Task: estimate the r²SCAN with HSE06 band edges result for a Ta$_{3}$B$_{4}$ contact on Cd$_{2}$SeTe(001) (remark: this method failed its lab check).
Answer: electron injection barrier 0.07 eV and hole injection barrier 1.03 eV

Task: estimate the r²SCAN with HSE06 band edges result for a Be contact on Ga$_{2}$AsSb(001) (remark: this method failed a lab check: a barrier's change between two contacts on one III–V crystal; this method failed a lab check: a barrier's change between two nitrides or other such compounds on Si or Ge).
Answer: electron injection barrier 0.04 eV and hole injection barrier 0.37 eV

Q: What does r²SCAN with HSE06 band edges give for Si$_{3}$N$_{4}$ on top of GaN(0001) (remark: this method missed its lab check)?
A: The E$_{v}$(GaN) - E$_{v}$(Si$_{3}$N$_{4}$) is -0.97 eV and the E$_{c}$(Si$_{3}$N$_{4}$) − E$_{v}$(GaN) is 4.74 eV.
When the interface of GaN with Si3N4 is measured, the valence band offset is 0.6 eV (Si3N4's edge is the higher, MBE film, in situ XPS).

Task: estimate the r²SCAN+rVV10 result for tetragonal Si$_{3}$Ge(112) [diamond structure (110)] deposited on tetragonal CuInS$_{2}$(110) (remark: not checked against measurements).
Answer: E$_{v}$(Si$_{3}$Ge) - E$_{v}$(CuInS$_{2}$) 0.27 eV and E$_{c}$(Si$_{3}$Ge) - E$_{c}$(CuInS$_{2}$) 0.38 eV

Task: estimate the r²SCAN+rVV10 with HSE06 band edges result for a MgPSe$_{3}$/SnSe$_{2}$ van der Waals heterostructure.
Answer: E$_{c}$(MgPSe$_{3}$) - E$_{c}$(SnSe$_{2}$) 1.469 eV

Q: What does r²SCAN with HSE06 band edges give for HfNi2Si2 on ZnO(10-10) (remark: this method failed its lab check)?
A: The electron injection barrier is -0.13 eV and the hole injection barrier is 2.63 eV.

Q: What does r²SCAN+rVV10 give for 2L-TaRuSe$_{4}$?
A: The normal stiffness K$_{n}$ is 58.5 GPa/nm, the tangential interface stiffness (K$_{t}$) is 20.6 GPa/nm and the interlayer gap between outermost atomic planes is 2.651 Å.

Q: What does r²SCAN+rVV10 give for the interface between CuPd(110) and BaO-terminated cubic perovskite-structured BaSnO$_{3}$(001) (remark: this method failed a lab check: a work of adhesion's change between two substrates)?
A: The work of separation (WoS) is 0.86 J/m², the W$_{ad}$ (capped at 2γ_metal) is 0.86 J/m² and the equilibrium contact angle is 124 degrees.

Q: What does r²SCAN+rVV10 give for cubic Mg$_{2}$Si(110) covered by cubic YNiBi(110)?
A: The work of interfacial separation is 1.85 J/m², the shortest interatomic distance across the interface is 2.30 Å and the interface dipole barrier is 0.06 eV.

Task: estimate the r²SCAN+rVV10 with HSE06 band edges result for Ti$_{2}$CCl$_{2}$/monolayer BiOI (remark: this method failed a lab check: a barrier's change between two contacts, against spectra).
Answer: hole injection barrier 2.092 eV

Q: What does r²SCAN+rVV10 give for the interface between Sn(100) and Hf-terminated orthorhombic perovskite-structured SrHfO$_{3}$(101)?
A: The interfacial distance is 2.58 Å.

Q: What does r2SCAN give for amorphous Zn0.8Ba0.2O1 on 4H-SiC (remark: a learned potential made the glass)?
A: The insulator density is 5.286 g/cm^3 and the high-frequency dielectric constant of the insulator is 3.859.